r2SCAN meta-GGA predicts that BaSrHgSn (space group F-43m) has an energy of formation of -0.74 eV/atom.

Boltzmann equation in PET-MAD, on a structure that the potential relaxed and DFT didn't gives Ag4PbNiO6 (silver lead nickel oxide) (space group P3) (temperature: 300) a share of the lattice thermal conductivity that is tunnelling between modes at 300 K by the Boltzmann equation in a learned potential of 16.97 %, a share of the heat-carrying phonons' scattering that is by four-phonon collisions at 300 K by the Boltzmann equation in a learned potential of 10.5 %, a free path beyond which half of the heat is carried at 300 K by the Boltzmann equation in a learned potential of 5.2 nm, a lattice thermal conductivity along a at 300 K by the Boltzmann equation in a learned potential of 1.19 W/(m K), a lattice thermal conductivity along b at 300 K by the Boltzmann equation in a learned potential of 1.19 W/(m K) and a lattice thermal conductivity along c at 300 K by the Boltzmann equation in a learned potential of 2.08 W/(m K).

revTPSS predicts that TcPdAs6 (technetium palladium arsenide) (space group Pn-3) has a net moment of 0.00 μB/atom.

HSE06 with independent particles, at long wavelengths gives TlPbMn2SeBr5 (space group Amm2) (wavelength: 193) a long-wave refractive index by independent particles on HSE06's bands of 2.24 and a long-wave birefringence by independent particles on HSE06's bands of 0.030.

Boltzmann equation in PET-MAD, on a structure that the potential relaxed and DFT didn't, with Ca's mass set to 173 predicts that Ba2CaAl2O6 (barium calcium aluminum oxide) (space group R-3m) (temperature: 600, mass of: Ca, mass: 173.0) has a mean lattice thermal conductivity at 600 K by the Boltzmann equation in a learned potential, with one element's mass changed of 1.17 W/(m K), a lattice thermal conductivity in its best direction at 600 K by the Boltzmann equation in a learned potential, with one element's mass changed of 1.22 W/(m K), a lattice thermal conductivity in its worst direction at 600 K by the Boltzmann equation in a learned potential, with one element's mass changed of 1.08 W/(m K), a ratio of the best direction's lattice thermal conductivity to the worst's at 600 K by the Boltzmann equation in a learned potential, with one element's mass changed of 1.14, a mean lattice thermal conductivity with one isotope of each element at 600 K by the Boltzmann equation in a learned potential, with one element's mass changed of 1.18 W/(m K) and a mean width of the phonons, as a share of their frequency, at 600 K by the Boltzmann equation in a learned potential, with one element's mass changed of 6.40 %.

strained cells' stresses (r²SCAN+rVV10) predicts that MgTe (magnesium telluride) (space group R-3m) (temperature: 900, bands: hse06, carriers: electrons, doping: 19) has a longitudinal modulus, as AMSET was given it of 87 GPa.

r²SCAN+U predicts that the (210) surface of SnWO4 (space group Pnna) (remark: perhaps lowered by a distortion) has a surface energy of 0.45 J/m2.

Boltzmann equation in PET-MAD, on a structure that the potential relaxed and DFT didn't gives KAl3SnP4 (potassium aluminum tin phosphide) (space group P3m1) (temperature: 300) a mean lattice thermal conductivity at 300 K by the Boltzmann equation in a learned potential of 10.02 W/(m K), a lattice thermal conductivity in its best direction at 300 K by the Boltzmann equation in a learned potential of 13.88 W/(m K), a lattice thermal conductivity in its worst direction at 300 K by the Boltzmann equation in a learned potential of 2.28 W/(m K), a ratio of the best direction's lattice thermal conductivity to the worst's at 300 K by the Boltzmann equation in a learned potential of 6.08, a mean lattice thermal conductivity with one isotope of each element at 300 K by the Boltzmann equation in a learned potential of 10.23 W/(m K) and a mean width of the phonons, as a share of their frequency, at 300 K by the Boltzmann equation in a learned potential of 0.66 %.

HSE06 hybrid DFT gives In2Se3 (indium selenide) (space group Cm) (carriers: both) an electron mass in HSE06, in the lightest direction of 0.20 mₑ, an electron mass in HSE06, in the heaviest direction of 13.18 mₑ, an assured density-of-states mass of the electrons in HSE06 of 0.49 mₑ, a complexity factor of the electrons in HSE06 of 1.3, an assured complexity factor of the electrons in HSE06 of 1.3 and a least vertical distance from the electrons' band to the next, near its edge, in HSE06 of 0.13 eV.

r2SCAN meta-GGA gives Ga2Al3SeI9 (space group P1) a density of 3.54 g/cm³, an energy above competing phases of 20 meV/atom and a cohesive energy of 2.71 eV/atom.

PBEsol, of the electrons alone, at long wavelengths gives BaGa3AlThN6 (space group P1) a refractive index of 2.604 and a birefringence of 0.088.

r²SCAN+rVV10 gives Sn3Te2Se (space group Cmc2_1) a theoretical least direct gap of 0.77 eV.